## initially bare Co(0001), after adsorbing 14.3 Cl per nm², 0.63 nm² cell
r2SCAN+rVV10 results
remark: a rebuilt layer, which a real surface needn't reach
mean Bader charge before the modification (surface Co bonded to 1 Cl of the added atoms): -0.02 e
mean Bader charge after the modification (surface Co bonded to 1 Cl of the added atoms): 0.23 e
mean length of the intact back bonds to Co before the modification (surface Co bonded to 1 Cl of the added atoms): 2.441 Å
mean length of the intact back bonds to Co after the modification (surface Co bonded to 1 Cl of the added atoms): 2.455 Å

## rearranged amorphous SiO<sub>2</sub> with free OH groups after adsorption of 2.8 HCl/nm², 1.45 nm² surface cell
r2SCAN+rVV10 results
remark: a rebuilt layer, which a real surface needn't reach; one patch of a glass that a learned potential made
mean Bader charge before the modification (surface O bonded to 1 H of the added atoms): -1.67 e
mean Bader charge after the modification (surface O bonded to 1 H of the added atoms): -1.49 e
mean length of the intact back bonds to Si after the modification (surface O bonded to 1 H of the added atoms): 1.606 Å

## Ge(111), with one H on each top Ge atom, after adsorbing 4.8 H per nm², 1.25 nm² cell
r2SCAN+rVV10 results
remark: a rebuilt layer, which a real surface needn't reach
mean Bader charge before the modification (surface Ge bonded to 1 H of the added atoms): 0.21 e
mean Bader charge after the modification (surface Ge bonded to 1 H of the added atoms): 0.52 e
mean length of the intact back bonds to Ge before the modification (surface Ge bonded to 1 H of the added atoms): 2.443 Å
mean length of the intact back bonds to Ge after the modification (surface Ge bonded to 1 H of the added atoms): 2.428 Å

## I adsorbed on clean InP(110), coverage 8.2 nm⁻², 1.47 nm² surface cell
r2SCAN+rVV10 results
remark: a rebuilt layer, which a real surface needn't reach
mean Bader charge before the modification (surface P bonded to 1 I of the added atoms): -0.82 e
mean Bader charge after the modification (surface P bonded to 1 I of the added atoms): -0.60 e
mean length of the intact back bonds to In before the modification (surface P bonded to 1 I of the added atoms): 2.528 Å
mean length of the intact back bonds to In after the modification (surface P bonded to 1 I of the added atoms): 2.564 Å

## F adsorbed on clean ZrN(100), coverage 4.8 nm⁻², 0.84 nm² surface cell
r2SCAN+rVV10 results
mean Bader charge before the modification (surface Zr bonded to 1 F of the added atoms): 1.99 e
mean Bader charge after the modification (surface Zr bonded to 1 F of the added atoms): 2.35 e
mean length of the intact back bonds to N before the modification (surface Zr bonded to 1 F of the added atoms): 2.268 Å
mean length of the intact back bonds to N after the modification (surface Zr bonded to 1 F of the added atoms): 2.325 Å

## initially bare α-Al2O3(1-102), after adsorbing 8.2 HBr per nm², 1.22 nm² cell
r2SCAN+rVV10 results
remark: a rebuilt layer, which a real surface needn't reach
mean Bader charge before the modification (surface O bonded to 1 H of the added atoms): -1.71 e
mean Bader charge after the modification (surface O bonded to 1 H of the added atoms): -1.54 e
mean length of the intact back bonds to Al before the modification (surface O bonded to 1 H of the added atoms): 1.870 Å
mean length of the intact back bonds to Al after the modification (surface O bonded to 1 H of the added atoms): 1.955 Å

## H/Au(100) with 0.7 H atoms nm⁻² adsorbed on the originally clean surface, 1.34 nm² surface cell
r2SCAN+rVV10 results
mean Bader charge before the modification (surface Au bonded to 1 H of the added atoms): -0.04 e
mean Bader charge after the modification (surface Au bonded to 1 H of the added atoms): 0.01 e
mean length of the intact back bonds to Au before the modification (surface Au bonded to 1 H of the added atoms): 2.891 Å
mean length of the intact back bonds to Au after the modification (surface Au bonded to 1 H of the added atoms): 2.931 Å

## initially bare anatase TiO2(001), after replacing 5.5 O per nm² by 2 Cl each, 1.28 nm² cell
r2SCAN+rVV10 results
remark: a rebuilt layer, which a real surface needn't reach; the starting surface has a lower form
mean Bader charge before the modification (surface Ti bonded to 1 Cl of the added atoms): 2.32 e
mean Bader charge after the modification (surface Ti bonded to 1 Cl of the added atoms): 2.28 e
mean length of the intact back bonds to O before the modification (surface Ti bonded to 1 Cl of the added atoms): 1.927 Å
mean length of the intact back bonds to O after the modification (surface Ti bonded to 1 Cl of the added atoms): 1.909 Å

## AlN(0001) with a 3:4 F:top-layer Al ratio, after substitution of 2.0 N nm⁻² by 3 F apiece, 1.00 nm² surface cell
r2SCAN+rVV10 results
remark: a rebuilt layer, which a real surface needn't reach; the polar slab has an unscreened field
mean Bader charge before the modification (surface Al bonded to 1 F of the added atoms): 2.51 e
mean Bader charge after the modification (surface Al bonded to 1 F of the added atoms): 2.54 e
mean length of the intact back bonds to F, N before the modification (surface Al bonded to 1 F of the added atoms): 1.878 Å
mean length of the intact back bonds to F, N after the modification (surface Al bonded to 1 F of the added atoms): 1.849 Å

## O-covered 4H-SiC(11-20) (bare starting surface, 29.8 O nm⁻²), 1.07 nm² surface cell
r2SCAN+rVV10 results
remark: a rebuilt layer, which a real surface needn't reach
mean Bader charge before the modification (lifted surface Si bonded to 4 O of the added atoms): 2.74 e
mean Bader charge after the modification (lifted surface Si bonded to 4 O of the added atoms): 3.35 e